## SnAuNi2 (space group No. 63)
PET-OMat-S (machine-learned potential) results
lowest optical phonon at the zone centre (negative if imaginary): 54.50 cm⁻¹